Simulation summary

L10 FeNi in P4/mmm by GGA-PBE (remark: doubtful: it includes the strain energy of another functional's geometry) -> energy of mixing from Fe and Ni in the Fm-3m structure -144.5 meV/atom
L12 FeNi3 in Pm-3m by rev-vdW-DF2 (remark: doubtful: it includes the strain energy of another functional's geometry) -> energy of mixing from Fe and Ni in the Fm-3m structure -97.17 meV/atom
L12 Fe3Ni in Pm-3m by rSCAN (remark: doubtful: it includes the strain energy of another functional's geometry) -> energy of mixing from Fe and Ni in the Fm-3m structure -258.9 meV/atom